We ran r2SCAN+rVV10 on CdGa4As4S [R3m] and found that its equilibrium morphology flatness is 1 and its Wulff-shape surface energy Σγ_hkl A_hkl/ΣA_hkl is 0.80 J/m2.
We ran r2SCAN on V6CrGa [#139] and found that its equilibrium morphology flatness is 1 and its elongation of the equilibrium morphology is 1.